{"compound": "Ba2ZrPbO6", "space_group": "P4/mmm", "method": "HSE06@PBE", "calculated E_g [eV]": 1.65}
{"compound": "triclinic Zn4SnGeSi2N8", "space_group": "#1", "method": "HSE06+D3(BJ)", "calculated E_g [eV]": 3.25}